Simulation summary

| crystal | space group | method | spin splitting ΔEVB [meV] | conduction-electron spin splitting [meV] |
|---|---|---|---|---|
| TaO(PO4) | Cc, No. 9 | r²SCAN+SOC | 1 | 0.00 |